According to r²SCAN+D3(BJ)-ATM, ordered Cs₀.₅Rb₀.₅KAuBi (Pm, #6) (remark: doubtful: it includes the strain energy of another functional's geometry) has a ΔE_mix vs. Pm CsK₃Au₂Bi₂ and Pm CsRb₃Au₂Bi₂ of 7.265 meV/atom.